Computed values

1. Au₆CrPd₂ [C2/m]: TM (remark: not the ground state) net magnetization 0.44 Bohr magnetons per atom
2. Gd₂O₂Te (gadolinium oxytelluride) [I4/mmm]: HSE net magnetization 2.80 Bohr magnetons per atom
3. CuPdCo8Ni [Cm]: HSE03 net magnetization 1.51 Bohr magnetons per atom
4. La3Cu2Sn2 [Immm]: r²SCAN+D3(BJ)-ATM net magnetization 0.12 Bohr magnetons per atom
5. AsSU(100) surface [I4/mmm], 7.6 Å thick film: r²SCAN net magnetization 0.77 Bohr magnetons per atom
6. CoNi₅(010) surface [Cmmm], 10.4 Å thick film: GGA-PBEsol net magnetization 0.86 Bohr magnetons per atom
7. Cs2Fe4Sb3P [Amm2]: TM net magnetization 0.40 Bohr magnetons per atom
8. CoFeMnNi(100) surface [I4̄m2], 5.2 Å thick film: GGA-PBEsol net magnetization 2.13 Bohr magnetons per atom
9. B19 TiAu [Pmma], (100) surface, 9.2 Å film: HSE12s (remark: doubtful: the cells may be in different spin or electronic states, so their differences needn't come from the stated change) net magnetization 0.91 Bohr magnetons per atom
10. MoO₈TiV₂(010) surface [Cmm2], 9.9 Å thick film: r²SCAN+rVV10 net magnetization 0.28 Bohr magnetons per atom
11. Ba₂MnO₅SSr [I4mm]: r²SCAN net magnetization 0.10 Bohr magnetons per atom
12. Ga₂TiZr₂ [P4/mbm]: HSE net magnetization 0.46 Bohr magnetons per atom
13. YMnC2 [P63/mmc], (11-20) surface, 5.0 Å film: GGA-PBEsol (remark: doubtful: the cells may differ in a second way, such as a distortion that only some of them made, so their differences needn't come from the stated change) net magnetization 0.46 Bohr magnetons per atom
14. GeSbV, (100) slab, with a thickness of about 7 Å, orientation given in the ordered crystal's own axes: HSE net magnetization 0.34 Bohr magnetons per atom
15. Co2PtNi3 [Amm2], (010) surface, 7.7 Å film: HSE (remark: doubtful: the run may have ended in a false, metastable or unconverged electronic or spin state) net magnetization 1.19 Bohr magnetons per atom
16. PtPu₂ [Pnma]: PBEsol+SOC net magnetization 3.50 Bohr magnetons per atom
17. Fe2Pt3Ni [P4/mmm]: HSEsol net magnetization 1.49 Bohr magnetons per atom
18. CoPt3Ni3 [Imm2], (010) surface, 3.6 Å film: GGA-PBEsol net magnetization 0.78 Bohr magnetons per atom
19. Mg2Sc3Ni2, (110) film, about 11 Å thick (on the ordered crystal's own axes), with Li for the outermost Mg: HSEsol net magnetization 0.09 Bohr magnetons per atom
20. MnFeGe [Cmcm]: HSE net magnetization 2.03 Bohr magnetons per atom
21. Co₂MoRh [P3m1]: DFT-LDA net magnetization 0.70 Bohr magnetons per atom
22. Cr₅Ir(110) surface [P4/mmm], 8.0 Å thick film: optB88-vdW (remark: doubtful) net magnetization 0.30 Bohr magnetons per atom
23. CuDySn(112̄0) surface [P6₃mc], 4.5 Å thick film: GGA-PBEsol net magnetization 1.60 Bohr magnetons per atom
24. CoFe₅Ni₄(110) surface [P4/mmm], 7.0 Å thick film: GGA-PBEsol net magnetization 1.82 Bohr magnetons per atom
25. GdFe2B2 [I4/mmm]: PBEsol+SOC net magnetization 1.61 Bohr magnetons per atom
26. Br₂Cl₂LiMnNa [Pm]: HSE net magnetization 0.71 Bohr magnetons per atom
27. MnTiF₆ (manganese hexafluorotitanate) [Fm3̄m], (001) face, 4.0 Å thick film: HISS net magnetization 0.62 Bohr magnetons per atom
28. CoCu₅Ti₆(001) surface [C2/m], 12.6 Å thick film: r²SCAN net magnetization 0.54 Bohr magnetons per atom
29. PuSb [Fm-3m], (001) surface, 12.3 Å film: r²SCAN net magnetization 2.50 Bohr magnetons per atom
30. Co₅NiRh [R3m]: N12 net magnetization 1.29 Bohr magnetons per atom
31. corundum-type vanadium sesquioxide(112̄0) surface, 9.5 Å thick film: HISS net magnetization 0.80 Bohr magnetons per atom
32. CaMnSb₂ [P4/nmm]: mBEEF (remark: not the ground state) net magnetization 0.95 Bohr magnetons per atom